DFT results

We ran r2SCAN on CuBe2AlTe4 (I-4) and found that its volume is 25 Å³ per atom.